crystal  case  functional  remark  result
beta-silicon nitride  Fe at an interstitial site (Feᵢ), total magnetic moment 2 μB for q = 0 and 3 μB for q = -1, metastable configuration at q = -1  HSE06 + one-dimensional multiphonon theory  the carrier changes its orbital on the way; from an extrapolated curve; other routes probably dominate; such values missed their lab check badly, and real capture can be far faster  direct multiphonon electron capture cross-section at 300 K, charge state 0 5.6e-20 cm²; direct multiphonon electron capture cross-section at 150 K, charge state 0 1.1e-21 cm²; direct multiphonon electron capture cross-section at 450 K, charge state 0 3.3e-19 cm²; direct multiphonon electron capture coefficient at 300 K for the defect in charge state 0 7.7e-13 cm³/s; apparent activation energy for thermally activated electron capture, from σn(T) near 300 K, capture at charge 0 0.13 eV
Be–Bi pair (neutral atoms, isolated)  lowest electronic state found, relative to the separated-atom limit  scalar-relativistic MP2  not checked against measurements  V(r = 0.7 Å) 209.8 eV
CH₂CHCHC/Ru(101̄1)  -  rev-vdW-DF2  this method missed its lab check  energy of formation from CH₄(g) and H₂(g) 2.34 eV
gaseous AlH  name: aluminium monohydride  r2SCAN-D4//ωB97X-D3(BJ)  not checked against measurements; more diffuse functions might bind the anion more  electron affinity (adiabatic) 0.42 eV; anion VDE 0.42 eV